According to r²SCAN+rVV10, CsAgPuCl<sub>5</sub> in No. 15 has a magnitude of the Pu spin magnetic moment with spin-orbit coupling of 4.55 μB and a total spin magnetization with SOC of 4.86 μB per formula unit. According to r2SCAN meta-GGA, TiCu<sub>5</sub>In<sub>2</sub> in No. 123 has a mean atomic volume of 14 Å³ per atom. According to r2SCAN meta-GGA, Ba<sub>2</sub>LaAg in No. 99 has a mean atoms-in-molecules (AIM) basin volume for Ba of 46.0 Å^3, a mean atoms-in-molecules (AIM) basin volume for La of 39.9 Å^3 and a mean atoms-in-molecules (AIM) basin volume for Ag of 40.0 Å^3. At the r2SCAN meta-GGA level, HfCoZn<sub>3</sub> in No. 11 shows a D(E<sub>F</sub>) of 0.35 per eV per atom. At the r²SCAN+U level, KCoAsO<sub>4</sub> in No. 148 shows a bulk modulus of 67 GPa. At the r2SCAN meta-GGA level, ZnIn5 in P-6m2 shows a zz component of the Zn electric-field-gradient tensor in its principal axis system of -2.45 ×10²¹ V/m², an EFG asymmetry parameter η at the Zn site of 0.00, a Zn quadrupolar coupling magnitude of 7.23 MHz and a highest pure quadrupole resonance frequency of zinc of 2.17 MHz. At the r2SCAN meta-GGA level, Ga<sub>10</sub>Si<sub>2</sub>O<sub>19</sub> in No. 36 shows a d<sub>NN</sub>(Si–O) of 1.61 Å and a d<sub>NN</sub>(Ga–O) of 1.79 Å. At the r²SCAN+rVV10 level, MgSnAsP in No. 9 shows a m<sub>h</sub>* (5° from c) of 0.27 m₀, an effective mass of holes in the b direction of 0.69 m₀ and a hole effective mass at 5° from the normal to the bc plane of 1.4 m₀. At the r2SCAN meta-GGA level, Y<sub>6</sub>Au<sub>5</sub> in No. 71 shows an yttrium 4d occupation number per atom of 2.1, a DOS-weighted average of E − E<sub>F</sub> over occupied Y 4d states of -2.37 eV, a gold 5d occupation number per atom of 9.6 and a DOS-weighted average of E − E<sub>F</sub> over occupied Au 5d states of -5.14 eV. According to r2SCAN meta-GGA, La2Pd2Ga in Immm has a zz component of the La electric-field-gradient tensor in its principal axis system of 7.45 ×10²¹ V/m², an EFG asymmetry parameter η at the La site of 0.45, a La quadrupolar coupling magnitude of 37.1 MHz, a highest pure quadrupole resonance frequency of lanthanum of 7.78 MHz, a zz component of the Pd electric-field-gradient tensor in its principal axis system of 17.1 ×10²¹ V/m² and an EFG asymmetry parameter η at the Pd site of 0.16. At the r²SCAN+rVV10 level, C<sub>11</sub>H<sub>12</sub>N<sub>4</sub>O<sub>3</sub>S in No. 2 shows a shear modulus G of 5.5 GPa, an elastic modulus (E) of 14.9 GPa, a Poisson's ratio (μ) of 0.36, a crystal density of 1.59 g/cc, a bulk modulus B of 14.6 GPa and a universal anisotropic index of 3.4. According to r2SCAN meta-GGA, FrZn<sub>2</sub>F<sub>6</sub> in No. 162 has a computed E<sub>g</sub> (insulating spin channel) of 6.27 eV. According to r2SCAN meta-GGA, Ni6In2C in P4/mmm has a net magnetization of 0.1 μB per atom. At the r2SCAN meta-GGA level, V<sub>2</sub>Ru in No. 63 shows an optical reflectivity R at 450 nm of 62 %, an optical reflectivity R at 550 nm of 62 %, an optical reflectivity R at 633 nm of 61 % and an optical reflectivity R at 650 nm of 61 %. At the r²SCAN shifted to the HSE06 gap level, Cs2AcPu2O7 in P1 shows a static refractive index n(0) of 2.01, an electronic part of the relative permittivity (ε<sub>el</sub>) of 4.06, a real part of the complex refractive index at 589 nm of 2.10, a long-wavelength birefringence of 0.182, a birefringence Δn at 589 nm of 0.259 and a direct optical absorption onset E<sub>onset</sub> at 1 μm⁻¹ of 2.62 eV. At the r2SCAN meta-GGA level, HoCoSn in No. 62 shows a bulk modulus of 80 GPa. According to r2SCAN meta-GGA, Hf<sub>9</sub>InSn<sub>2</sub> in No. 123 has a mean atoms-in-molecules (AIM) basin volume for Hf of 19.5 Å^3, a mean atoms-in-molecules (AIM) basin volume for In of 26.3 Å^3 and a mean atoms-in-molecules (AIM) basin volume for Sn of 28.2 Å^3. According to r2SCAN meta-GGA, SrMgPtGe<sub>2</sub> in No. 119 has a total DOS at the Fermi energy calculated with SOC of 0.29 per eV per atom. At the r2SCAN meta-GGA level, RbK(BH4)2 in R-3m, no. 166 shows a rubidium 4p occupation number per atom of 6.0, a barycentre of the filled part of the Rb 4p band referenced to the valence band edge E<sub>v</sub> of -8.06 eV, a potassium 3p occupation number per atom of 6.0, a barycentre of the filled part of the K 3p band referenced to the valence band edge E<sub>v</sub> of -10.73 eV, a boron 2p occupation number per atom of 2.9 and a barycentre of the filled part of the B 2p band referenced to the valence band edge E<sub>v</sub> of -0.48 eV. At the r2SCAN meta-GGA level, La<sub>2</sub>Pd<sub>3</sub>AgGa<sub>4</sub> in No. 115 shows an elastic tensor component C<sub>11</sub> of 146 GPa, an elastic tensor component C<sub>12</sub> of 62.9 GPa, an elastic tensor component C<sub>13</sub> of 94.1 GPa, an elastic tensor component C<sub>33</sub> of 124 GPa, an elastic tensor component C<sub>44</sub> of 31.5 GPa and an elastic tensor component C<sub>66</sub> of 4.6 GPa. At the r2SCAN meta-GGA level, W<sub>11</sub>MoO<sub>36</sub> in No. 47 shows a hole effective mass along the a axis of 1.2 m₀, an effective mass of holes in the b direction of 4.9 m₀ and an effective hole mass along the crystallographic c axis of 5.1 m₀. At the r²SCAN+U+rVV10 level, Cs<sub>2</sub>AgVCl<sub>6</sub> in No. 12 shows an average spin moment m<sub>s</sub> per V site including the moments it induces of 2 μB. According to r2SCAN meta-GGA, NiRuCuGe in No. 216 has a mean atomic volume of 12 Å³ per atom. According to r2SCAN meta-GGA, ThTiO4 in I41/amd has an effective mass of conduction electrons within the a–b plane of 2.5 m₀ and a m<sub>e</sub>* along c of 1.4 m₀. According to r2SCAN meta-GGA, Ta<sub>2</sub>V<sub>3</sub>Mn in No. 194 has an optical reflectivity R at 450 nm of 61 %, an optical reflectivity R at 550 nm of 61 %, an optical reflectivity R at 633 nm of 61 % and an optical reflectivity R at 650 nm of 61 %. At the r²SCAN shifted to the HSE06 gap level, CuCoHfS<sub>4</sub> in No. 74 shows an index of refraction for a-polarized light (589 nm) of 3.79, a n<sub>b</sub>(589 nm) of 3.46 and a c-axis refractive index at 589 nm of 4.07. At the r2SCAN meta-GGA level, ZrMoP in No. 189 shows a plasma frequency ω<sub>p</sub> of 2.33 eV, an rms band velocity at the Fermi level of 2.94 ×10⁵ m/s, a λ × ρ<sub>0</sub> of 28.9 ×10⁻¹⁶ Ω m², a min. plasma freq. of 1.91 eV, a largest principal value of ω<sub>p</sub> of 2.99 eV and a resistivity–mean free path product along the best axis of 18.0 ×10⁻¹⁶ Ω m². At the r2SCAN meta-GGA level, CaMgAg<sub>2</sub>Ga<sub>2</sub> in No. 164 (remark: metallic, and in good metals electrons carry most of the heat) shows a ratio of bulk to shear moduli (K/G) of 1.95, a longitudinal speed of sound of 4.23 km s⁻¹, a v<sub>t</sub> of 2.33 km s⁻¹, a mean sound velocity v<sub>m</sub> of 2.60 km s⁻¹, a Debye temperature of 283 K and a minimum lattice thermal conductivity κ<sub>min</sub> of 0.66 W/m-K. According to r2SCAN meta-GGA, Zr<sub>3</sub>Ir<sub>2</sub>PdZnIn<sub>2</sub> in No. 38 has a bulk modulus of 147 GPa. At the r2SCAN meta-GGA level, L21 Ru<sub>2</sub>CrAl shows a ruthenium 4d occupation number per atom of 7.4, a DOS-weighted average of E − E<sub>F</sub> over occupied Ru 4d states of -2.55 eV, a chromium 3d occupation number per atom of 4.9, a DOS-weighted average of E − E<sub>F</sub> over occupied Cr 3d states of -2.22 eV, an aluminum 3p occupation number per atom of 2.2 and a DOS-weighted average of E − E<sub>F</sub> over occupied Al 3p states of -3.43 eV. According to r2SCAN meta-GGA, YCu2Al5 in Immm has a D(E<sub>F</sub>) of 0.27 per eV per atom. At the r²SCAN+rVV10 level, Fr<sub>2</sub>Pt<sub>3</sub>Te<sub>4</sub> in No. 69 shows a zz component of the Fr electric-field-gradient tensor in its principal axis system of 12.4 ×10²¹ V/m², an EFG asymmetry parameter η at the Fr site of 0.86, a zz component of the Te electric-field-gradient tensor in its principal axis system of -7.37 ×10²¹ V/m² and an EFG asymmetry parameter η at the Te site of 0.15.